- EuK2Se5Si (P21/c): PBE+D3 spin moment of Eu 6.76 μB